Computed values

CsTlHgS2 [P2/c] | r2SCAN+rVV10 | energy above hull (E_hull): 55 meV per atom | cohesion energy: 2.68 eV per atom | ρ: 6.33 g/cm^3 | SOC-corrected formation energy: -0.659 eV per atom
SrY2S4 [Cmcm] | r2SCAN+rVV10 | band gap pressure coefficient: -45.3 meV/GPa | calculated dE_g/d ln V: 3.14 eV | bulk modulus −V(∂P/∂V): 69.2 GPa
Mn5Rh6Sb [Immm] | r2SCAN meta-GGA | ρλ product along the least favorable axis: 20.5 ×10⁻¹⁶ Ω m² | current spin polarization: 39 %
Hf2Ni7 [C2/m] | r2SCAN meta-GGA | hyperbolic bandwidth: 0.00 eV | ⟨ε_2^inter⟩ (800–2500 nm): 51
Ag3Mg2SbO6 [P3112] | r2SCAN meta-GGA | V_zz at the Sb nucleus: 4.87 ×10²¹ V/m² | EFG asymmetry parameter η at the Sb site: 0.01 | Sb quadrupolar coupling constant C_Q (absolute value): 63.9 MHz | maximum antimony nuclear quadrupole resonance (NQR) frequency: 19.2 MHz
Ca2Ni3RuGe4 [P-4m2] | r2SCAN meta-GGA | average net Bader charge per Ca atom: 1.40 e | average net Bader charge per Ni atom: -0.43 e | average net Bader charge per Ru atom: -0.55 e | average net Bader charge per Ge atom: -0.24 e
SrTa2F11 [Ibam] | r2SCAN meta-GGA | ρ: 5.09 g/cm^3
Sr6IrCu [C2/m] | r2SCAN+rVV10 | C44: 7.6 GPa | C55: 13.3 GPa | C66: 7.9 GPa | C15: -3.9 GPa | C25: 1.6 GPa | C35: -2.9 GPa
Ti3VMo4 [Immm] | r2SCAN meta-GGA | V_zz at the V nucleus: -2.39 ×10²¹ V/m² | EFG asymmetry parameter η at the V site: 0.24 | V quadrupolar coupling constant C_Q (absolute value): 3.01 MHz | maximum vanadium nuclear quadrupole resonance (NQR) frequency: 0.640 MHz
Ga2Br2Cl [P-1] | r2SCAN+rVV10 | Ga 4s electron count per atom (filled states): 1.1 | normalized first moment of the occupied Ga 4s projected density of states about the VBM: -6.02 eV | Ga 4p electron count per atom (filled states): 1.6 | Br 4p electron count per atom (filled states): 5.3 | normalized first moment of the occupied Br 4p projected density of states about the VBM: -2.68 eV | Cl 3p electron count per atom (filled states): 5.3
K3LaCe2Se6 [C2/m] | r2SCAN+rVV10 | K 3p electron count per atom (filled states): 6.0 | normalized first moment of the occupied K 3p projected density of states about the VBM: -14.29 eV | La 5d electron count per atom (filled states): 1.7 | La 4f electron count per atom (filled states): 0.2 | normalized first moment of the occupied La 4f projected density of states about the VBM: -2.08 eV | Ce 5d electron count per atom (filled states): 1.7
CdAs [Pbca] | r2SCAN meta-GGA | C44: 20.0 GPa | C55: 34.8 GPa | C66: 27.9 GPa
AlVO4 [P63mc] | r2SCAN meta-GGA | electron eff. mass (ab plane): 5.0 m_0 | conduction-band effective mass along c: 2.7 m_0
BaAu2O4 [I41/a] | GW (G0W0 from r2SCAN) | calculated smallest direct band-gap energy E_g,dir: 3.19 eV | quasiparticle weight at the valence band maximum: 0.74 | Z_CBM: 0.76 | calculated E_g^SOC: 3.08 eV | calculated lowest direct bandgap including spin-orbit interaction: 3.08 eV
CaMnPd6 [P4/mmm] | r2SCAN meta-GGA | intraband plasma frequency: 4.13 eV | square root of the mean-square Fermi velocity: 3.77 ×10⁵ m/s | resistivity–mean free path product (ρλ): 13.7 ×10⁻¹⁶ Ω m² | smallest intraband plasma frequency: 3.29 eV | maximum plasma frequency: 4.49 eV | electrical resistivity times electron mean free path (ρ·λ) for transport along the best axis: 11.3 ×10⁻¹⁶ Ω m²
NaTi8O13 [P1] | HSE06 hybrid DFT | size of the largest magnetic moment inside any titanium atomic sphere: 0.66 Bohr magnetons
Rb3WCl7 [P4/mbm] | r2SCAN+U+rVV10 | formation energy: -1.74 eV per atom
Ba2GaAl4Si3 [P-4m2] | r2SCAN meta-GGA | ⟨ε_2^inter⟩ (800–2500 nm): 24
Rb2Be(SO4)2·2H2O [P21/c] | r2SCAN meta-GGA | m*_DOS (electrons): 0.55 m_0 | N_C (300 K): 1e+19 cm⁻³ | energy separation between the two lowest conduction bands: 0.83 eV | valence band DOS mass: 22 m_0 | effective DOS N_v (T = 300 K): 2.6e+21 cm⁻³ | splitting of the top two valence bands: 0.00 eV
TbRe2SiC [Cmcm] | r2SCAN meta-GGA | real permittivity ε′ at 633 nm: -0.73 | absorptive part ε_2 of the complex permittivity for 633 nm light: 23
MgV4O10·4H2O [P-1] | r2SCAN+U | V 3d electron count per atom (filled states): 3.0 | normalized first moment of the occupied V 3d projected density of states about the VBM: -4.20 eV | O 2p electron count per atom (filled states): 4.9 | normalized first moment of the occupied O 2p projected density of states about the VBM: -4.06 eV | H 1s electron count per atom (filled states): 0.3 | normalized first moment of the occupied H 1s projected density of states about the VBM: -8.28 eV
hexagonal Bi2Ge2Te5 | r2SCAN+rVV10 | C11: 83.9 GPa | C12: 17.5 GPa | C13: 20.9 GPa | C33: 43.8 GPa | C44: 25.3 GPa | C14: -11.9 GPa
Mg6Pd5Cu [Immm] | r2SCAN meta-GGA | D(E_F): 0.37 per eV per atom
Tb2Ti2O5S2 [I4/mmm] | r2SCAN meta-GGA | nearest-neighbour Ti–O distance: 1.80 angstrom | nearest-neighbour Tb–O distance: 2.44 angstrom | nearest-neighbour Tb–S distance: 2.81 angstrom
C17H11Cl2CuHgN5 [P-1] | r2SCAN+rVV10 | nearest-neighbour C–H distance: 1.08 angstrom | nearest-neighbour C–N distance: 1.16 angstrom | nearest-neighbour Cu–N distance: 1.93 angstrom | nearest-neighbour Hg–C distance: 2.04 angstrom | nearest-neighbour Cu–Cl distance: 2.27 angstrom
Ba4O3F2 [C2/m] | r2SCAN meta-GGA | nearest-neighbour Ba–O distance: 2.59 angstrom | nearest-neighbour Ba–F distance: 2.67 angstrom
CoMnS2 [P-4m2] | GW (G0W0 from HSE06) | calculated energy band gap: 1.58 eV
Ca2AgZn3 [Fmmm] | r2SCAN meta-GGA | unscreened Drude ħω_p: 5.28 eV | smallest eigenvalue of the unscreened plasma frequency tensor: 4.94 eV | lowest-energy plasmon: 10.66 eV | quasi-static Q_LSPR (−ε_1/ε_2) at 633 nm: 1.8 | total solar absorptance of an opaque surface: 22 % | luminous transmittance of a 10 nm thick film: 46 %
Sc3MgCo2 [P4/mmm] | r2SCAN meta-GGA | local magnetic moment on Mg: 0.05 Bohr magnetons | local magnetic moment on Co: 1.32 Bohr magnetons
C5H7Br2ClN2O [P21/c] | r2SCAN+rVV10 | average Bader volume of C: 9.4 Å^3 | average Bader volume of H: 3.4 Å^3 | average Bader volume of O: 19.5 Å^3 | average Bader volume of N: 16.0 Å^3 | average Bader volume of Br: 34.3 Å^3 | average Bader volume of Cl: 34.0 Å^3
Li3MnFeO6 [C2] | r2SCAN+U | average Bader volume of Li: 2.9 Å^3 | average Bader volume of Mn: 6.5 Å^3 | average Bader volume of Fe: 6.2 Å^3 | average Bader volume of O: 12.9 Å^3
RbSnF5 [C2/c] | r2SCAN meta-GGA | F 2p electron count per atom (filled states): 5.6 | normalized first moment of the occupied F 2p projected density of states about the VBM: -1.23 eV